First-principles data

At the PBE level, Pt3Au [Pm-3m] shows a ΔHf of 0.06 eV/atom.

At the PBEsol level, a neutral Ge-on-Pd antisite (site 5 of 5) in triclinic PtPd₅GeSi₂ [P1] (27-site supercell) shows an electronic DOS in a window of about ±0.4 eV centered on the Fermi energy of 0.243 states/eV per atom.

According to HSE06@PBE, monoclinic GaAlO₃ (001) [C2/m] (film 5.6 angstroms in thickness) has an electron affinity χ of 4.10 eV.

At the PBEsol+D3(BJ) level, a (001)-oriented film of SiO₂ (thickness of about 9 Å, with substitution of the outermost O by Se) shows an electron affinity χ of 4.19 eV.

According to PBE, monoclinic ordered Hf₀.₅Zr₀.₅O₂ [P2₁] has a ΔHf of -3.46 eV/atom.

At the PBE level, a neutral S vacancy in PtPdSe2S2 [P21/c] (24-atom cell, from the pure elements) (remark: doubtful: it includes the strain energy of another functional's geometry) shows a formation energy E_f of 2.08 eV.

At the PBEsol level, the (111) surface of AuIn2 [Fm-3m] (15.1 Å film) shows a work function of 4.11 eV.

At the LDA level, a neutral C interstitial in Nb3Sb [P42/mmc] (under -2.4% of biaxial strain in the (001) plane, 32-atom cell) shows a greatest distance moved by any host atom of 0.328 Å.

According to PBE+D3, the (11-20) surface of Mg2ZnS3 [P-3m1] (7.3 Å film) (remark: doubtful: it includes the strain energy of another functional's geometry) has a surface energy σ of 0.97 J m-2.

According to AM05, a neutral Si vacancy (site 2 of 2) in HfZrSi2O8 [I-4m2] (36-atom cell, from the pure elements) (remark: doubtful: it includes the strain energy of another functional's geometry) has a formation energy E_f of 14.73 eV.

According to PBE, a Cl-for-Se substitution in a sheet of ZrSnS₂Se₂ (25% Cl doping) (remark: doubtful: the k-mesh, or the interpolation on it, may be too coarse) has a work function of 5.37 eV.

At the PBEsol level, monoclinic ScNbO₄ [Pc] shows a ΔHf of -3.19 eV/atom.

At the MEAM (force field) level, trigonal PtCu₅ (101̄0) [P3̄m1] (film 4.5 angstroms in thickness) shows a surface energy σ of 1.38 J m-2.

According to PBEsol, ZrTi3Si4 [Pmmm] has a lattice parameter a of 3.680 Å, a lattice constant b of 4.251 Å, a c-axis length of 7.655 Å, a density of 4.813 g/cm^3, an average nearest-neighbour interatomic distance of 2.632 Å and an average distance from Zr to its 12 nearest neighbors of 2.806 Å.

According to PBEsol, hexagonal LaPd₃Pt₂ [P6/mmm] has an electronic DOS in a window of about ±0.4 eV centered on the Fermi energy of 0.728 states/eV per atom and an energy relative to the composition-weighted average of LaPd₅ and LaPt₅ in their P6/mmm forms of 16.90 meV/atom.

According to PBE, monoclinic InNbO₄ (001) [P2/c] (film 5.2 angstroms in thickness) has an average nearest-neighbour interatomic distance of 1.915 Å, a distance between the top and bottom atomic planes of the slab of 4.310 Å and a minimum distance between any two atoms of 1.814 Å.

According to LDA, a Ta-for-Zr substitution in tetragonal ZrO₂ [P4₂/nmc] (12.5% Ta doping) (remark: doubtful: the moment doesn't fit the electron count, so bands are partly filled on this k-mesh) has a total spin magnetic moment of the cell of 0.770 Bohr magnetons and a largest atomic spin magnetic moment of 0.243 Bohr magnetons.

At the PBEsol level, a Te-for-Sb substitution in rhombohedral ordered InP₀.₅Sb₀.₅ [R3m] (1-in-7 replacement) shows an electronic DOS in a window of about ±0.4 eV centered on the Fermi energy of 0.120 states/eV per atom.

At the PBE level, monoclinic Li₂VO₂F (110) [C2/m] (film 7.9 angstroms in thickness) (remark: doubtful: it includes the strain energy of another functional's geometry) shows a surface energy σ of 1.02 J m-2.

At the LDA level, the (001) surface of LiAlO2 [P41212] (9.4 Å film) shows an ionization potential (IP) of 6.63 eV.

According to MACE-MPA-0+D3(BJ) (machine-learned potential), CsH2AsO4 [P21/m] has a ΔHf of -1.58 eV/atom.

According to r2SCAN, In3As2Sb [P3m1] has a lattice parameter a of 4.430 Å and a c-axis length of 10.86 Å.

At the r2SCAN level, B20 CoSi (001) (film 13.2 angstroms in thickness) shows an average nearest-neighbour interatomic distance of 2.291 Å, a distance between the top and bottom atomic planes of the slab of 11.66 Å and a minimum distance between any two atoms of 2.267 Å.

At the PBEsol level, rhombohedral ordered LiTa₀.₅Nb₀.₅O₃ [R3] shows an atomic volume of 10.6 Å³/atom.

According to HSE06@PBE, rocksalt SrO (110) (film 9.0 angstroms in thickness) has an ionization potential (IP) of 4.26 eV.

According to PW91, cubic Li [Fm3̄m] has a theoretical band-gap energy of 0.00 eV. Measurements on Li (phase not stated) find a band gap of 0 eV (a metal, no gap).

According to PBE, a Ga-for-Cd substitution (4-fold site) in trigonal Cd₂AsBr [P3m1] (1-in-18 replacement) has a theoretical energy gap between occupied and unoccupied states of 0.000 eV.

At the PBEsol level, CoIr2 [C2/c] shows an electronic DOS in a window of about ±0.2 eV centered on the Fermi energy of 1.215 states/eV per atom and a spin polarization P close to the Fermi level of 1.13 %.

At the PBE0@PBE level, monoclinic ordered Ga₀.₅Al₀.₅BN₂ (010) [Cm] (film 4.2 angstroms in thickness) shows an ionization potential (IP) of 6.68 eV.

At the PET-OMat-S (machine-learned potential) level, trigonal In₃NPAs (112̄0) [P3m1] (film 8.0 angstroms in thickness) shows a surface energy σ of 0.35 J m-2.

At the PBEsol level, a neutral Y-on-Sc antisite in monoclinic ScGaYAlN₄ [Pm] (relative to the pure elements, supercell of 32 atoms) shows a formation energy E_f of 0.46 eV.

At the SevenNet-0 (machine-learned potential) level, rhombohedral PbSc₂SnO₆ [R3] shows a G_VRH of 52.08 GPa, a Hill-averaged Young's modulus of 138.2 GPa, a C11 of 225.7 GPa, a C12 of 114.7 GPa, a C13 of 86.98 GPa and a C33 of 182.9 GPa.